Simulation summary

1. chalcopyrite ZnSiP2, Si self-interstitial (Si_i): r2SCAN with HSE06 band edges number of unpaired electrons (q = +2) 0.00, number of unpaired electrons (q = 0) 0.00, number of unpaired electrons (q = -1) 1